r²SCAN run on Ag5Cu3F12 in No. 189 finished: average volume per atom = 13 Å3/atom
r²SCAN run on CoRuScTi in No. 99 finished: average volume per atom = 15 Å3/atom
r²SCAN run on MnCo in Cmmm finished: average volume per atom = 12 Å3/atom
r²SCAN run on Ba3In7Pt4 in No. 12 finished: average volume per atom = 25 Å3/atom
r²SCAN run on Ag2Al9La3 in No. 71 finished: average volume per atom = 21 Å3/atom
r²SCAN run on Ca3Pt4Zn4 in Immm finished: average volume per atom = 19 Å3/atom
r²SCAN run on InIrMg3 in No. 11 finished: average volume per atom = 18 Å3/atom
r2SCAN+U run on CdCoNa2O4 in No. 82 finished: average volume per atom = 13 Å3/atom
r²SCAN run on CCe2Cr2Si2 in No. 12 finished: average volume per atom = 18 Å3/atom
r²SCAN run on Sc3TlC in Pm-3m finished: average volume per atom = 19 Å3/atom
r²SCAN run on La2Ni4RhGe3 in P-4m2 finished: average volume per atom = 17 Å3/atom
r²SCAN run on BaPtIn4 in Cmcm finished: average volume per atom = 26 Å3/atom